Simulation summary

At the r2SCAN level, RuIr3Ni2Si3 in P3m1 shows a volume per atom of 14.2 Å³ per atom.

According to PBEsol, SnSi$_{2}$ in I-4m2 has a lattice parameter along the a axis of 4.100 Å, a lattice constant c of 17.43 Å, a crystallographic density D$_{x}$ of 3.963 g/cm3, a nearest-neighbor distance averaged over all atoms of 2.487 Å, a shortest center-to-vertex distance in the Sn coordination polyhedron of 2.562 Å and a longest Sn–X distance (X = first-shell neighbor) of 2.571 Å.

According to PBEsol, EuZrPd4As2 in R-3m (at 2 GPa) has a maximum local spin moment of 6.468 Bohr magnetons.

According to PW91, Ti$_{3}$Ru$_{5}$ in Im-3m (cell parameters taken from Ti$_{3}$Fe$_{5}$) has a density of electronic states g(E) within roughly 0.2 eV on either side of the Fermi level of 0.916 states/eV per atom, a degree of spin polarisation around E$_{F}$ of -9.04 % and a maximum local spin moment of 0.508 Bohr magnetons.

At the PBE level, HfNbO4 in No. 7 shows a volume per atom of 11.1 Å³ per atom.

According to PET-MAD-S 1.6 (machine-learned potential), ScGaN$_{2}$ in P3m1 has a volume per atom of 12.9 Å³ per atom.

At the PBE+U level, TaSbO$_{5}$ in Pm shows a volume per atom of 14.1 Å³ per atom.

According to PBEsol, CoPtCu in P3m1 has a density of electronic states g(E) within roughly 0.2 eV on either side of the Fermi level of 0.972 states/eV per atom, an average v$_{F}$ of 3.561 10⁵ m/s, a degree of spin polarisation around E$_{F}$ of -62.49 % and a maximum local spin moment of 1.802 Bohr magnetons.